Computed values

Al impurity at the Σ5 (210)[001] symmetric tilt grain boundary in face-centered cubic Cu (replacing the least crowded copper atom, one solute atom for every 0.86 nm²) was studied in r2SCAN meta-GGA (remark: this method missed its lab check), where its segregation energy from substitutional solution in bulk copper (negative when the solute is bound) equals -0.16 eV.
S-doped Cu(111)/bcc Ta(110) coincidence interface (minimum-energy interstitial site, Γ = 1/(0.78 nm²), surface cells 14:10, twist θ = 10.2°, strain ε(Ta) = 3.1% and -2.7%) was studied in r2SCAN meta-GGA (remark: not checked against measurements; an idealized interface, with no sites tried inside the Ta), where its segregation energy from substitutional solution in bulk copper (negative when the solute is bound) equals -1.47 eV.
Within r2SCAN meta-GGA, S at the coincidence-lattice interface between Cu(111) and Si-terminated 3C-SiC(111) (solute replacing the most open Cu atom, one per 0.72 nm², 13:9 surface-cell coincidence, 13.9° rotation, strain on SiC -1.4% and -1.4%) (remark: not checked against measurements; an idealized interface, with no sites tried inside the SiC; the solute relaxes over 1 Å off that site) is found to have a segregation energy from substitutional solution in bulk copper (negative when the solute is bound) of -0.73 eV.
Within r2SCAN meta-GGA, indium segregated at the Cu(111)∥Ru(0001) coincidence interface (substituting on the most compressed Cu site, one solute atom per 0.72 nm², matched at 13:12 surface cells, rotated by 16.1°, Ru strained by -2.7% and -2.7%) (remark: not checked against measurements; an idealized interface, with no sites tried inside the Ru) is found to have a segregation energy from substitutional solution in bulk copper (negative when the solute is bound) of 0.08 eV.
Within r2SCAN meta-GGA, Co at the coincidence interface of Cu(111) with Ta-terminated WC-type TaN(0001) (substituting on the most open Cu site, one solute atom per 0.66 nm², matched at 4:3 surface cells, rotated by 30°, TaN strained by -0.6% and -0.6%) (remark: not checked against measurements; an idealized interface, with no sites tried inside the TaN) is found to have a segregation energy from substitutional solution in bulk copper (negative when the solute is bound) of -0.30 eV.
Mg at the coincidence interface of Cu(111) with two sheets of graphene (one solute atom per 0.66 nm², matched at 12:13 surface cells, rotated by 16.1°, graphene strained by -1.5% and -1.5%) was studied in RPBE+D4 (remark: not checked against measurements; an idealized interface, with no sites tried inside the graphene), where its minimum segregation energy over all sites, relative to a substitutional site in bulk Cu (negative if bound) equals -1.09 eV.
Mn at the coincidence-site-lattice (CSL) interface of Cu(111) and trigonal Ta₂N(0001) with Ta termination (solute replacing the most open Cu atom, one per 0.72 nm², 13:9 surface-cell coincidence, 13.9° rotation, strain on Ta₂N -1.2% and -1.2%) was studied in r2SCAN meta-GGA (remark: not checked against measurements; an idealized interface, with no sites tried inside the Ta2N), where its segregation energy from substitutional solution in bulk copper (negative when the solute is bound) equals -0.07 eV.
Within RPBE, aluminum segregated at the Cu(111)∥Mo(110) coincidence interface (one solute per 1.11 nm² of interface, lattice-matched at 10:8 surface cells with a 5.3° twist, mismatch strain of 0.3% and -1.7% taken up by Mo) (remark: not checked against measurements; an idealized interface, with no sites tried inside the Mo) is found to have a minimum segregation energy over all sites, relative to a substitutional site in bulk Cu (negative if bound) of -0.23 eV.
Within r2SCAN meta-GGA, hafnium at the coincidence-lattice interface of copper (111) with the nitrogen-terminated (111) face of TiN (solute replacing the most open Cu atom, one per 0.66 nm², 4:3 surface-cell coincidence, 30° rotation, strain on TiN -2.4% and -2.4%) (remark: not checked against measurements; an idealized interface, with no sites tried inside the TiN; the two sides sheared, so it depends on the coverage) is found to have a segregation energy from substitutional solution in bulk copper (negative when the solute is bound) of 0.02 eV.
magnesium at the coincidence-lattice interface of copper (111) with the (0001) face of β-phase Si₃N₄ (solute coverage 1 atom per 0.50 nm², 9:1 coincidence cell, 0° rotation, Si₃N₄ strained -0.3% and -0.3%) was studied in r2SCAN meta-GGA (remark: not checked against measurements; an idealized interface, with no sites tried inside the Si3N4), where its minimum segregation energy over all sites, relative to a substitutional site in bulk Cu (negative if bound) equals -0.78 eV.
titanium at the coincidence-lattice interface between Cu(111) and the N-terminated (000-1) face of wurtzite-structure AlN (substituting for Cu 0.8 Å from the interface plane, one solute atom per 0.72 nm², matched at 13:9 surface cells, rotated by 13.9°, AlN strained by -2.2% and -2.2%) was studied in r2SCAN meta-GGA (remark: not checked against measurements; an idealized interface, with no sites tried inside the AlN), where its segregation energy from substitutional solution in bulk copper (negative when the solute is bound) equals -2.13 eV.
Within r2SCAN meta-GGA, Ti at the Cu(111)/α-Al₂O₃(0001) coincidence interface with O-terminated α-Al₂O₃ (most stable interstitial site, 0.72 nm² per solute atom, 13:4 coincidence of surface unit cells, 13.9° in-plane rotation, strain in Al₂O₃ of -4.2% and -4.2%) (remark: not checked against measurements; an idealized interface, with no sites tried inside the Al2O3; a lower, rearranged form isn't counted; the host has moments that may be an artifact) is found to have a segregation energy from substitutional solution in bulk copper (negative when the solute is bound) of -5.32 eV.
Within r2SCAN meta-GGA, cobalt segregated at the Cu(111)∥Ti(0001) coincidence interface (substituting on the most compressed Cu site, one solute atom per 0.66 nm², matched at 4:3 surface cells, rotated by 30°, Ti strained by -0.6% and -0.6%) (remark: not checked against measurements; an idealized interface, with no sites tried inside the Ti) is found to have a segregation energy from substitutional solution in bulk copper (negative when the solute is bound) of 0.02 eV.
Sn at the coherently matched interface of an h-BN bilayer with Cu(111) (solute coverage 1 atom per 0.66 nm², 1:1 coincidence cell, 0° rotation, BN strained 0.7% and 0.7%) was studied in r²SCAN+rVV10 (remark: not checked against measurements; an idealized interface, with no sites tried inside the BN), where its minimum segregation energy over all sites, relative to a substitutional site in bulk Cu (negative if bound) equals -1.11 eV.